Simulation summary

Task: estimate the HSE06 with spin–orbit coupling result for the In0.1875Al0.25Ga0.5625As/In0.125Al0.1875Ga0.6875As heterojunction, strained to AlP0.6875Sb0.3125 (001).
Answer: ΔE_c (In0.125Al0.1875Ga0.6875As relative to In0.1875Al0.25Ga0.5625As) -0.0279 eV, ΔE_v (In0.1875Al0.25Ga0.5625As relative to In0.125Al0.1875Ga0.6875As) -0.0210 eV, theoretical E_g(In0.1875Al0.25Ga0.5625As) 1.41 eV and theoretical E_g(In0.125Al0.1875Ga0.6875As) 1.36 eV